Calculated properties

1. EuSiF6 (space group R-3m): r²SCAN, with faces that a learned potential relaxed and DFT didn't E_f (5 nm NP, from slabs relaxed by MLIP, not DFT) -3.701 eV per atom